PET-OMAD-S (machine-learned potential) run on PdSeS [P213] (remark: doubtful: the cell and its end members may not have kept one structure) finished: energy of mixing from PdSe2 and PdS2 in the Pa-3 structure = 16.62 meV/atom